* CoAuAg$_4$Sn$_6$ (P-3m1): r2SCAN meta-GGA density ρ 8.855 g cm⁻³, ⟨d$_{NN}$⟩ 2.751 angstrom, unit cell dimension a 4.239 angstrom, c-axis lattice parameter 16.87 angstrom, average distance from the Ag site to its 8 nearest neighbors 2.864 angstrom
* MgSnZn$_2$O$_4$ (Pmm2): r2SCAN meta-GGA calculated band gap E$_g$ 1.57 eV
* ordered Cd$_{0.25}$Hg$_{0.75}$Te (I-42m): SCAN+rVV10 enthalpy of formation -0.21 eV per atom
* Nb$_2$MoReS$_8$ (P3m1): rVV10 V/N 19.3 Å3/atom
* NbRuIr2 (P4/mmm): DFT-LDA mean density of states in a window of roughly ±0.2 eV centred on E$_F$ 0.688 states/eV per atom, average Fermi velocity 5.168 10⁵ m/s
* ordered Hg$_{0.4}$Cd$_{0.6}$S$_{0.2}$Se$_{0.8}$ (R3m): PET-MAD-S 1.6 (machine-learned potential) V/N 28.5 Å3/atom
* Nb$_4$Ir$_3$Pt (P2/m): DFT (PBEsol) calculated band gap E$_g$ 0.00 eV
* 1T-TiSe$_2$, -0.75% strain applied along the [1-100] axis: MS2 mean density of states in a window of roughly ±0.2 eV centred on E$_F$ 0.222 states/eV per atom, average Fermi velocity 3.396 10⁵ m/s
* Pb$_5$Ge$_6$C (Pm): PET-OMAD-S (machine-learned potential) (remark: doubtful: it relaxed to a cell whose proportions differ from the given one's by over 8%) enthalpy of formation 0.34 eV per atom
* ordered TiSi$_{0.5}$Ge$_{1.5}$ (C2): DFT-LDA calculated band gap E$_g$ 0.00 eV
* Zn$_4$P$_6$N$_{12}$S (I-43m), -3% strain applied along the [111] axis: DFT (PBEsol) strain energy 8.219 meV atom⁻¹, longitudinal stress in uniaxial tension (+) or compression (−) -6.981 GPa
* Xe (Im-3m): rVV10 (remark: doubtful) directionally averaged hole effective mass (harmonic mean) 1.183 m0
* Ba3LaZn4 (P4/mmm): DFT (PBEsol) unit cell dimension a 3.904 angstrom, c-axis lattice parameter 15.67 angstrom, density ρ 5.647 g cm⁻³, ⟨d$_{NN}$⟩ 3.333 angstrom
* NbMoSi (Pnma), at 15 GPa: r2SCAN meta-GGA mean density of states in a window of roughly ±0.4 eV centred on E$_F$ 0.603 states/eV per atom
* PbCdSn$_4$S$_6$ (P2/m), at 8 GPa: r2SCAN meta-GGA unit cell dimension a 6.915 angstrom, lattice parameter b 3.961 angstrom, c-axis lattice parameter 9.548 angstrom, density ρ 6.265 g cm⁻³, ⟨d$_{NN}$⟩ 2.754 angstrom, smallest first-neighbour distance of sulfur 2.710 angstrom
* GdYIn$_2$Al$_4$ (P4/mmm): r2SCAN meta-GGA enthalpy of formation -0.42 eV per atom